Calculated properties

When a (0 0 1) slab of FePd2ZnAs (P4/nmm) is calculated with DFT (r2SCAN), the surface energy is 0.98 J m-2.

When a (1 0 0) slab of TaMn2Fe6 (I4_1/amd) is calculated with DFT (r2SCAN), the surface energy is 2.36 J m-2.

When the (10-10) surface of CaBe3O4 (P-62c) is calculated with DFT (r2SCAN) (remark: perhaps lowered by a distortion), the surface energy is 1.13 J m-2.

We ran r2SCAN+U on a (0 1 0) slab of MoF3 (Cmcm) and found that its surface energy is 0.79 J m-2.

When a (1 1 2) slab of VFeP (Pnma) is calculated with DFT (r2SCAN), the surface energy is 2.08 J m-2.

We ran DFT-PBEsol on a (1 0 1) slab of YCoC (P4_2/mmc) and found that its surface energy is 1.91 J m-2.

When the (101) surface of Bi2Cd5O8 (I4/mmm) is calculated with DFT (r2SCAN), the surface energy is 0.82 J m-2.

When the (211) surface of GaTi2TaO8 (Pc) is calculated with DFT (r2SCAN), the surface energy is 1.16 J m-2.

When a (1 0 1) slab of LiLa4ScTiO10 (P2_1) is calculated with DFT (r2SCAN), the surface energy is 1.05 J m-2.

When a (0 2 1) slab of LiNi3O4 (Cmmm) is calculated with DFT (r2SCAN), the surface energy is 0.88 J m-2.

We ran DFT (r2SCAN) on the (111) surface of K2MgSiO4 (C2221) (remark: may be polar) and found that its surface energy is 0.82 J m-2.

When a (1 0 1) slab of Hf2Ni9Ge (P4/mmm) (NSP calculation) is calculated with DFT (r2SCAN), the surface energy is 2.52 J m-2.